Computed values

bare (0001)-oriented Ru, band of the antisymmetric C-H stretch of CH3 bonded to C (4 modes per cell) at the reacting site before the step ZnEt* → Zn* + Et* (earlier: ZnEt2 dissociates at its bond to Et), 1.0 nm² supercell by r2SCAN+rVV10 (remark: not checked against measurements) -> infrared intensity (per cell, field normal to the surface) 24 km/mol
β-Si3N4(10-10) with 4.5 NH2/nm² and 4.5 NH/nm², band of the Si-C stretch of CH3 bonded to Si (mixed with the rock of CH3 bonded to Si; 3 modes per cell) at the reacting site after the step N-H* + SiMe3(NMe2) → N-SiMe3* + HNMe2, 1.3 nm² supercell by DFT-PBEsol (remark: not checked against measurements; the product may have lower forms) -> infrared intensity (per cell, field normal to the surface) 3.0 km/mol
amorphous InGaZnO4 surface with 6.9 OH groups per nm², band of the Ga-O stretch of OH bonded to Ga and W (mixed with the antisymmetric W-F stretch of F bonded to W; Ga-F stretch of F bonded to Ga and W; one mode per cell) at the reacting site before the step O-WF5* + H2O → O-WF4(OH)* + HF (earlier: WF6 binds at O-H and loses F as HF), 1.2 nm² supercell by rev-vdW-DF2 (remark: not checked against measurements; one small patch, and a learned potential made the glass) -> infrared intensity (per cell, field normal to the surface) 5.1 km/mol
hydroxylated m-HfO2(-111) surface (OH coverage: 2.3 nm⁻² terminal, 2.3 nm⁻² bridging), band of the bend of OH bonded to Al and Hf (mixed with the Al-C stretch of CH3 bonded to Al and Hf; the lower in wavenumber of 2 such; one mode per cell) at the reacting site after the step O-H* + AlMe3 → O-AlMe2* + CH4, 1.3 nm² supercell by DFT-PBEsol (remark: not checked against measurements; the product may have lower forms) -> infrared intensity (per cell, field normal to the surface) 1.7 km/mol
α-cristobalite SiO2(101) surface with 4.9 single silanol groups per nm², band of the rock of CH3 bonded to Si (mixed with the antisymmetric Si-C stretch of CH3 bonded to Si; the 2nd highest in wavenumber of 3 such; 2 modes per cell) at the reacting site before the step O-SiMe3* + ZnEt2 → O-ZnEt* + SiMe3Et (earlier: SiMe3(NMe2) binds at O-H and loses NMe2 as HNMe2), 1.6 nm² supercell by r2SCAN+rVV10 (remark: not checked against measurements) -> infrared intensity (per cell, field normal to the surface) 0.0 km/mol
bare (111)-oriented Al, band of the rock of CH3 bonded to Si (the higher in wavenumber of 2 such; one mode per cell) at the reacting site after the step SiMe3* → SiMe2* + Me* (earlier: SiMe3(NMe2) dissociates at its bond to NMe2), 1.1 nm² supercell by DFT-PBEsol (remark: not checked against measurements; the product may have lower forms) -> infrared intensity (per cell, field normal to the surface) 12 km/mol
bare Mo(110), band of the rock of CH3 bonded to Al and Mo (mixed with the rock of CH3 bonded to Al; the lower in wavenumber of 2 such; one mode per cell) at the reacting site after the step AlMe3 → AlMe2* + Me*, 1.1 nm² cell by rev-vdW-DF2 (remark: not checked against measurements; the product may have lower forms) -> infrared intensity (per cell, field normal to the surface) 0.1 km/mol
clean (2 × 1) Si(001) surface, band of the rock of SiH3 bonded to Si (one mode per cell) at the reacting site after the step Si2H6(g) → Si2H5* + H* (at the two atoms of one dimer (bare Si and bare C)), 2.4 nm² supercell by rev-vdW-DF2 (remark: not checked against measurements; the product may have lower forms) -> infrared intensity (per cell, field normal to the surface) 6.9 km/mol
adsorbate-free α-Al2O3(0001), band of the Al-F stretch of F bonded to Al (one mode per cell) at the reacting site after the step MoF6 → MoF5* + F*, 1.4 nm² supercell by DFT-PBEsol (remark: not checked against measurements; the product may have lower forms; rough, from few k-points) -> infrared intensity (per cell, summed over both in-plane directions) 33 km/mol
Ge(100)-(2×1), with one OH and one H on each dimer, and every OH on the same side of the row, band of the O-H stretch of weakly hydrogen-bonded OH bonded to Ge (one mode per cell) at the reacting site after the step O-H* + HfCl4 → O-HfCl3* + HCl, 1.3 nm² cell by DFT-PBEsol (remark: not checked against measurements; the product may have lower forms; rough, from few k-points) -> infrared intensity (per cell, summed over both in-plane directions) 780 km/mol
AlN(10-10), with one NH2 on each top Al and one H on each top N, band of the free N-H stretch of hydrogen-bonded NH2 bonded to Al (one mode per cell) at the reacting site before the step N-H* + N-Hf(NH2)3* → (N)2Hf(NH2)2* + NH3 (earlier: HfCl4 binds at N-H and loses Cl as HCl, then NH3 replaces the grafted group's Cl with NH2, releasing HCl (three times)), 0.9 nm² cell by DFT-PBEsol (remark: not checked against measurements; another conformer than in r2SCAN+rVV10; rough, from few k-points) -> infrared intensity (per cell, summed over both in-plane directions) 40 km/mol
bare Cu(111), band of the twist of CH2 bonded to C and S (mixed with the rock of CH3 bonded to C; the higher in wavenumber of 2 such; one mode per cell) at the reacting site after the step EtSH → SEt* + H* (EtSH dissociates at a bond to H), 0.9 nm² cell by DFT-PBEsol (remark: not checked against measurements; the product may have lower forms) -> infrared intensity (per cell, field normal to the surface) 0.3 km/mol